Simulation summary

According to r²SCAN+rVV10, ordered Ac₂Te₀.₅Se₀.₅S₂ [P3̄m1, #164] has a density of 6.49 g/cm³, an energy above competing phases of 12 meV/atom and a cohesive energy of 5.72 eV/atom.
According to r²SCAN, Ni₇Ge₃ [Cmmm, #65] has a density of 9.21 g/cm³, an energy above competing phases of 54 meV/atom, a cohesive energy of 4.62 eV/atom and a states at Fermi level of 0.36 per eV per atom.
According to r²SCAN+rVV10, Sc3Ge6SbTe12 [P-1] has a density of 5.80 g/cm³ and a cohesive energy of 3.67 eV/atom.
At the r²SCAN level, lead(IV) oxide (PbO₂) [Pnma, #62] shows a density of 8.99 g/cm³, an energy above competing phases of 65 meV/atom and a cohesive energy of 3.73 eV/atom. In experiments on PbO2 (tetragonal, P42/mnm), the cohesive energy is 3.3235 eV per atom (0 K). In experiments on PbO2 (β, P42/mnm), the density is 9.63 g/cm³.
At the r²SCAN+rVV10 level, copper aluminum telluride (CuAlTe₂) [Pmc2₁, #26] shows a density of 5.31 g/cm³, an energy above competing phases of 11 meV/atom and a cohesive energy of 3.61 eV/atom. When CuAlTe2 (chalcopyrite, I-42d) is measured, the density is 5.5 g/cm³.
According to r²SCAN, Cd₁₈Zr₃₆N₁₉ [P3m1, #156] has a density of 7.30 g/cm³, an energy above competing phases of 39 meV/atom, a cohesive energy of 5.39 eV/atom and a states at Fermi level of 0.39 per eV per atom.
According to r²SCAN, Li₆TiWO₁₆ [C2/m, #12] has a density of 4.00 g/cm³, an energy above competing phases of 386 meV/atom and a states at Fermi level of 0.10 per eV per atom.
According to r²SCAN+rVV10, In₂BeMg₃Li₂Te₈ [P4̄, #81] has a density of 4.45 g/cm³, an energy above competing phases of 17 meV/atom and a cohesive energy of 3.17 eV/atom.